DFT-r2SCAN run on tetragonal Ti5Pt4Pd in P4/mmm, No. 123, (110) surface, 3.9-Å-thick slab finished: density of electronic states g(E) within roughly 0.2 eV on either side of the Fermi level = 1.485 states/eV per atom